Within SCAN, trigonal TlCdRhBr<sub>6</sub> (P312) (at the lattice parameters of TlCdRhCl<sub>6</sub>) is found to have a theoretical band gap of 1.77 eV.

Mg2NbO3 (C2/m) was studied in PBEsol+DMFT, where its theoretical band gap equals 0.00 eV.